Computed values

Crystal, System, Theory, Proportion of the band due to the named motion [%]
low-cristobalite SiO2(101) (single-silanol coverage: 4.9 nm⁻²), "band of the bend of OH bonded to Si (the lower in wavenumber of 2 such; 2 modes per cell) at the reacting site before the step Ta-O-H* + HfCl4 → Ta-O-HfCl3* + HCl (earlier: TaCl5 binds at O-H and loses Cl as HCl, then H2O replaces the grafted group's Cl with OH, releasing HCl (four times)), in-plane cell area of 1.6 nm²", r²SCAN+rVV10, 75